First-principles data

CaMg2Pt (Pnma, #62) | DFT-r2SCAN | n(Pt 5d) per atom summed over filled states: 9.5 | band center ε_5d − E_F of occupied Pt states: -3.26 eV
CsAg2IBr2 (P2_1/m, #11) | r²SCAN+rVV10 | n(Cs 5p) per atom summed over filled states: 6.0 | Cs 5p-band center vs. VBM (occupied states): -7.25 eV | n(Ag 4d) per atom summed over filled states: 9.9 | Ag 4d-band center vs. VBM (occupied states): -2.81 eV | n(I 5p) per atom summed over filled states: 5.4 | I 5p-band center vs. VBM (occupied states): -2.14 eV
LiAc2NpS5 (Cmc21) | DFT-r2SCAN | n(Ac 6d) per atom summed over filled states: 1.7 | n(Ac 5f) per atom summed over filled states: 0.4 | Ac 5f-band center vs. VBM (occupied states): -2.94 eV | n(Np 6d) per atom summed over filled states: 1.9 | n(Np 5f) per atom summed over filled states: 4.2 | Np 5f-band center vs. VBM (occupied states): -0.38 eV
Li2CaGeSe4 (I-42m, #121) | DFT-r2SCAN | n(Ge 4s) per atom summed over filled states: 1.3 | Ge 4s-band center vs. VBM (occupied states): -9.51 eV | n(Ge 4p) per atom summed over filled states: 2.3 | n(Se 4p) per atom summed over filled states: 4.9 | Se 4p-band center vs. VBM (occupied states): -2.12 eV
BaAgGe2 (Cmcm) | DFT-r2SCAN | n(Ge 4p) per atom summed over filled states: 3.2 | band center ε_4p − E_F of occupied Ge states: -2.36 eV
Ac(NO3)(OH)2 (P21) | r²SCAN+rVV10 | n(H 1s) per atom summed over filled states: 0.3 | H 1s-band center vs. VBM (occupied states): -4.70 eV | n(O 2p) per atom summed over filled states: 4.6 | O 2p-band center vs. VBM (occupied states): -2.55 eV
Fe3Ir3Ga2 (Pmmm, #47) | DFT-r2SCAN | n(Ga 4p) per atom summed over filled states: 2.5 | band center ε_4p − E_F of occupied Ga states: -4.87 eV
SrAcON (P4/mmm) | DFT-r2SCAN | n(Ac 6d) per atom summed over filled states: 1.4 | Ac 6d-band center vs. VBM (occupied states): -2.51 eV | n(Ac 5f) per atom summed over filled states: 0.4 | Ac 5f-band center vs. VBM (occupied states): -2.47 eV | n(O 2p) per atom summed over filled states: 5.1 | O 2p-band center vs. VBM (occupied states): -3.49 eV
Hf3Pt3Sb4 (I-43d, #220) | DFT-r2SCAN | n(Hf 5d) per atom summed over filled states: 2.9 | Hf 5d-band center vs. VBM (occupied states): -2.53 eV | n(Pt 5d) per atom summed over filled states: 9.0 | Pt 5d-band center vs. VBM (occupied states): -4.05 eV | n(Sb 5s) per atom summed over filled states: 1.6 | Sb 5s-band center vs. VBM (occupied states): -9.63 eV
La4Rh2Sn (Cc, #9) | DFT-r2SCAN | n(Sn 5s) per atom summed over filled states: 1.4 | band center ε_5s − E_F of occupied Sn states: -7.26 eV | n(Sn 5p) per atom summed over filled states: 2.9 | band center ε_5p − E_F of occupied Sn states: -1.86 eV
AuAlS2 (C2, #5) | DFT-r2SCAN | n(Au 5d) per atom summed over filled states: 9.6 | Au 5d-band center vs. VBM (occupied states): -3.36 eV | n(Al 3p) per atom summed over filled states: 1.6 | n(S 3p) per atom summed over filled states: 4.7 | S 3p-band center vs. VBM (occupied states): -3.34 eV
Pb2MnTeO6 (Fm-3m, #225) | r²SCAN+U | n(Pb 6s) per atom summed over filled states: 1.9 | Pb 6s-band center vs. VBM (occupied states): -7.28 eV | n(Pb 6p) per atom summed over filled states: 0.9 | Pb 6p-band center vs. VBM (occupied states): -4.46 eV | n(Mn 3d) per atom summed over filled states: 5.1 | Mn 3d-band center vs. VBM (occupied states): -2.65 eV
Li2Co(CO3)2·4H2O (C2/c, #15) | r²SCAN+U+rVV10 | n(O 2p) per atom summed over filled states: 4.9 | O 2p-band center vs. VBM (occupied states): -3.89 eV
Sc3CuGa2 (P-3m1) | DFT-r2SCAN | n(Sc 3d) per atom summed over filled states: 1.9 | band center ε_3d − E_F of occupied Sc states: -1.91 eV | n(Cu 3d) per atom summed over filled states: 9.7 | band center ε_3d − E_F of occupied Cu states: -3.21 eV | n(Ga 4s) per atom summed over filled states: 1.2 | band center ε_4s − E_F of occupied Ga states: -6.69 eV
Ba6PdSb2 (P-62m, #189) | r²SCAN+rVV10 | n(Sb 5p) per atom summed over filled states: 4.9 | band center ε_5p − E_F of occupied Sb states: -2.32 eV
ScTi3Rh4 (P4/mmm, #123) | DFT-r2SCAN | n(Sc 3d) per atom summed over filled states: 1.8 | band center ε_3d − E_F of occupied Sc states: -2.94 eV | n(Ti 3d) per atom summed over filled states: 2.7 | band center ε_3d − E_F of occupied Ti states: -2.80 eV | n(Rh 4d) per atom summed over filled states: 8.3 | band center ε_4d − E_F of occupied Rh states: -3.48 eV